Calculated properties

According to r2SCAN+U, MnTiV2O6 [P1] has an electron mass 18° off the [10−1] direction of 3.6 m0, an electron mass 14° off the [111] direction of 6.6 m0 and an electron effective mass m* along a direction tilted 24° from the reciprocal axis b* of 13 m0.

At the r2SCAN level, ZrTa3Co2 [Fmm2] shows a hyperbolic bandwidth of 0.00 eV and a ⟨ε_2^inter⟩ (800–2500 nm) of 59.

At the r2SCAN+rVV10 level, Tl2BaNb2O7 [C2/m] shows a mean atoms-in-molecules (AIM) basin volume for Tl of 26.2 Å3, a mean atoms-in-molecules (AIM) basin volume for Ba of 20.4 Å3, a mean atoms-in-molecules (AIM) basin volume for Nb of 9.1 Å3 and a mean atoms-in-molecules (AIM) basin volume for O of 13.1 Å3.

According to r2SCAN+U, V2(PO4)3 [P-1] has a magnetic polarization J of 0.054 T.

At the r2SCAN+rVV10 level, C6H2N10O10 [P21/c] shows an electron effective mass along c of 6.1 m0 and an electron effective mass along b of 16 m0.

According to r2SCAN+rVV10, CaZrSb [I4/mmm] has a density of electronic states at ε_F of 0.77 per eV per atom.

At the r2SCAN level, ScTi2Ni4Ge4 [Immm] shows an unscreened plasma energy of the conduction electrons of 2.23 eV, a minimum unscreened ħω_p over polarizations of 1.71 eV, a lowest plasmon excitation energy of 17.93 eV, an absorptance averaged over the solar spectrum in the opaque limit of 47 %, a luminous transmittance of a 10 nm thick film of 19 % and a hyperbolic bandwidth of 0.00 eV.

At the r2SCAN level, InZr4N3 [P63/mmc] shows a V_zz(In) of -24.0 ×10²¹ V/m², an EFG asymmetry (In) of 0.00, an unsigned quadrupole coupling constant (QCC) of In of 448 MHz and a highest nuclear quadrupole resonance frequency of indium of 74.6 MHz.